Calculations on Mg2CdHg2Te5 (space group C2221) with r²SCAN yield a CBM effective mass of 0.10 m_e.
Calculations on orthorhombic Mn-Co-Pd compound Mn$_2$CoPd$_3$ (space group Cmmm, no. 65) with optB88-vdW yield an electronic DOS in a window of about ±0.2 eV centered on the Fermi energy of 0.840 states/eV per atom, a spin polarisation near the Fermi level of -50.10 % and a maximum atom-resolved spin moment of 3.784 μ_B.
With GGA-PBEsol, we obtain for orthorhombic Ir-Ni-Zn compound IrNiZn$_6$ (space group Pmm2, no. 25) (remark: without LO-TO splitting) a highest phonon wavenumber at q = 0 (without LO–TO splitting) of 244 cm⁻¹.
With MACE-MPA-0 (machine-learned potential), we obtain for trigonal NbSi$_2$O$_6$ (space group P$\bar{3}$1m, no. 162) a min. optical phonon freq. at Γ (imag. as negative) of 202.1 cm⁻¹.
With MACE-MPA-0 (machine-learned potential), we obtain for stannite Cu$_2$CdGeSe$_4$ an enthalpy of formation of -0.35 eV per atom.
Calculations on tetragonal palladium silicide (Pd$_2$Si$_3$) (space group P$\bar{4}$c2, no. 116) with LDA yield an electronic DOS in a window of about ±0.4 eV centered on the Fermi energy of 0.408 states/eV per atom.
With GFN1-xTB (tight binding), we obtain for Ga2B6N5P3 (space group P3m1) a CBM effective mass of 0.59 m_e.
Calculations on CTe2 (space group Cmce) (at 3 GPa) with r²SCAN yield an electronic DOS in a window of about ±0.2 eV centered on the Fermi energy of 0.095 states/eV per atom.